Simulation summary

Formula, Symmetry, Case, Functional, Result
Pd8AuIn2, C2/m, -, DFT (PBEsol), density of states within about 0.4 eV of the Fermi level 0.669 states/eV per atom
In4P2AsSb, P-4m2, "neutral P-on-Sb antisite, 32-atom cell, from the pure elements", PET-OMAD-S (machine-learned potential), formation energy -0.3 eV
Y3PdIn5, P-62m, -, DFT (r2SCAN), volume 24 Å³ per atom
Ba2SeTe, P4/mmm, "(110) surface, 13.5 Å film", DFT (PBEsol), electron affinity 2.7 eV